Calculated properties

* Si_Hf defect near the orthorhombic Hf₀.₅Zr₀.₅O₂(100)/amorphous SiO₂ interface, 6.3 Å from interface 1 on the orthorhombic Hf₀.₅Zr₀.₅O₂ side, site coordinated by 7 O: HSE06 (remark: one site in one model; a metastable level; this method missed its lab check) Fermi level above the amorphous SiO₂ VBM at which charge states 0 and -1 have equal formation energy 5.77 eV, Ec − E(0/-1), amorphous SiO₂ 1.70 eV, trap level Et(-1/-2) referenced to EV of orthorhombic Hf₀.₅Zr₀.₅O₂ 4.91 eV, EC − ε(-1/-2) for orthorhombic Hf₀.₅Zr₀.₅O₂ 0.66 eV, Fermi level above the amorphous SiO₂ VBM at which charge states -1 and -2 have equal formation energy 5.56 eV, Ec − E(-1/-2), amorphous SiO₂ 1.91 eV
* P on Si's site near the interface of SiO2 on Si3N4, 0.9 Å into the amorphous SiO2 from interface 2, at a site bonded to 1 N + 3 O: HSE06 (remark: one site in one model; a metastable level; this method missed its lab check) Fermi level above the amorphous SiO₂ VBM at which charge states 0 and -1 have equal formation energy 4.60 eV, Ec − E(0/-1), amorphous SiO₂ 2.88 eV
* interstitial H near the interface of SiO2 on relaxed Si0.25Ge0.75(001), in the Si₀.₂₅Ge₀.₇₅, 8.6 Å from interface 1, relaxed at charge +1 with bonds to 1 Ge + 1 Si and at charge -1 with bonds to 1 Si: HSE06 (remark: one site in one model; a metastable level; this method missed its lab check) Fermi level above the amorphous SiO₂ VBM at which charge states 0 and -1 have equal formation energy 4.41 eV, Ec − E(0/-1), amorphous SiO₂ 3.06 eV
* C interstitial near the nitrided SiO₂/4H-SiC interface on the polar faces, 0.6 Å into the amorphous SiO2 from interface 2, the C face, (000-1), of 4H-SiC against nitrided SiO2, bonded to 1 C + 3 Si at charge +2, bonded to 1 C + 2 Si at charge -4: HSE06 (remark: one site in one model; one charge is only metastable; includes a wider rearrangement of the stack; its rebonding leaves an atom further out short of a bond; the defect moves or rebonds away from this site; not converged with the cell's size; this method missed its lab check) Fermi level above the amorphous SiO₂ VBM at which charge states -2 and -3 have equal formation energy 5.55 eV, Ec − E(-2/-3), amorphous SiO₂ 1.92 eV, Fermi level above the 4H-SiC VBM at which charge states -3 and -4 have equal formation energy 4.32 eV, -3/-4 transition level below the CBM of 4H-SiC -1.18 eV, Fermi level above the amorphous SiO₂ VBM at which charge states -3 and -4 have equal formation energy 6.59 eV, Ec − E(-3/-4), amorphous SiO₂ 0.88 eV
* N vacancy near the interface of SiO₂ on polar Al₀.₂₅Ga₀.₇₅N surfaces, 0.7 Å into the Al0.25Ga0.75N from interface 2, the N face, (000-1), of Al0.25Ga0.75N against SiO2, at a site bonded to 1 Al + 2 Ga + 1 Si: HSE06 (remark: one site in one model; a metastable level; the defect moves or rebonds away from this site; includes a wider rearrangement of the stack; its rebonding leaves an atom further out short of a bond; this method missed its lab check) Fermi level above the amorphous SiO₂ VBM at which charge states +2 and +1 have equal formation energy 1.50 eV, Ec − E(+2/+1), amorphous SiO₂ 5.97 eV